Compound, Symmetry, System, Method, Remark, "Near-Fermi-level density of states (DOS, window half-width ≈ 0.4 eV) [states/eV per atom]"
MoN, P31c, "magnesium substitutional on molybdenum (site 1 of 2), substitution level 1/24", PBEsol, -, 0.414
Au₆Ge₃Sr₂, P31m, "silver substitutional on gold (3-fold site), substitution level 1/18", PBEsol, -, 0.371
monteponite (CdO), -, "strontium substitutional on cadmium, substitution level 1/16", r2SCAN, "doubtful: the average over energy may be far from the value at the Fermi level itself, and can even change the other way", 0.181
AgAuHf, I4mm, "neutral silver monovacancy, supercell of 27 atoms", rev-vdW-DF2, -, 0.517